r2SCAN gives hexagonal Hf2TlN [P63/mmc, no. 194] an atomic volume of 17.0 Å³/atom.
r2SCAN predicts that Ca3MoO6 [R3] has an E_form of -2.91 eV/atom.
r2SCAN predicts that hexagonal Ti3W4C7 [P63/mmc, no. 194] has a net magnetization of 0.00 μB per atom.
r2SCAN gives tetragonal NaGd2Os5Si5 [P4/nmm, no. 129] a rigidity modulus of 62 GPa and an E-modulus of 156 GPa.
r2SCAN predicts that monoclinic ScHf5O11(OH) [P21/c, no. 14] has an E_form of -3.58 eV/atom.
HSE06 gives monoclinic Ag2CdSiSe2S2 [C2, no. 5] a calculated Eg (direct) of 1.84 eV, a calculated SOC-corrected band gap of 1.68 eV, a density ρ of 4.98 g/cm³ and a ΔE vs. competing phases of 33 meV per atom.
DD-RSH-CAM with spin-orbit coupling gives orthorhombic lanthanum gallate a calculated electronic band gap of 6.47 eV. When it is measured, the band gap is 4.4 eV (orthorhombic perovskite).
r2SCAN gives tetragonal PbHg6Al8Te20 [I-4, no. 82] a rigidity modulus of 16 GPa and an E-modulus of 41 GPa.
r2SCAN+rVV10 gives trigonal Ca7Cd2Se3S6 [P-3m1, no. 164] a bulk modulus B of 64 GPa.
PBEsol predicts that monoclinic Ni2Cu49Ge6 [Cm, no. 8] has an atomic volume of 11.7 Å³/atom.
r2SCAN+rVV10 predicts that rhombohedral NaRhSeS [R3m, no. 160] has a bulk modulus B of 68 GPa.
r2SCAN+rVV10 gives the (11-22) face of hexagonal TbYB4 [P6/mmm, no. 191] a surface formation energy of 2.19 J m⁻².
r2SCAN predicts that La16Ti15ReGe16 [I-42m] has a rigidity modulus of 39 GPa and an E-modulus of 97 GPa.
r2SCAN predicts that rhombohedral PtScO2 [R-3m, no. 166] has a net magnetization of 0.00 μB per atom.
r2SCAN gives orthorhombic Ga9Ge2BiAs6 [Imm2, no. 44] a calculated electronic band gap of 0.00 eV.
r2SCAN gives cubic Sc3Pd4Ge [Im-3m, no. 229] a rigidity modulus of 31 GPa and an E-modulus of 85 GPa.
r2SCAN+rVV10 gives LiZnSnSbO6 [Pnn2] a vertical energy gap from the conduction band edge to the next band up of 2.51 eV, a minimum splitting between the top two valence bands near the VBM of 0.00 eV, a lowest hole effective mass in any crystal direction of 3.55 m_e, a mh* along the heaviest direction of 16.3 m_e, a depth of the highest opposite-spin valence state below the valence band maximum of 0.00 eV and an energy separation between the highest and second-highest valence bands at the VBM k-point of 0.13 eV.
HSE06 gives MgS2 [Pa-3] a calculated Eg (direct) of 3.82 eV, a density ρ of 2.59 g/cm³ and a ΔE vs. competing phases of 8 meV per atom.
r2SCAN predicts that orthorhombic CoSbS3 [Pnma, no. 62] has an E_form of -0.37 eV/atom.
r2SCAN predicts that the (111) face of diamond-cubic germanium has a surface formation energy of 1.35 J m⁻². When the (111) surface of Ge (Fd-3m) is measured, the surface energy is 1.06 J/m² ((111) face).
r2SCAN+rVV10 gives Na2Li2Mg2Sn6B9N9Se16 [P-6m2] an E_form of -1.02 eV/atom.
r2SCAN predicts that Ti8C7 [P-1] has an elongation of the Wulff shape of 1.01, a flatness of the Wulff construction of 1.01, a proportion of the equilibrium particle surface occupied by the dominant facet type of 33 %, an area-averaged γ of the equilibrium crystal shape (ECS) of 1.97 J m⁻², an energy of formation of a 5 nm nanocrystal of -0.791 eV/atom and a sphericity (Wulff construction) of 0.81.
PBEsol predicts that Ba3In2Sn2Br2 [P63/mmc] has an E_form of -1.12 eV/atom.
r2SCAN gives tetragonal BaRhCu2Al2 [P4/nmm, no. 129] an E_form of -0.36 eV/atom.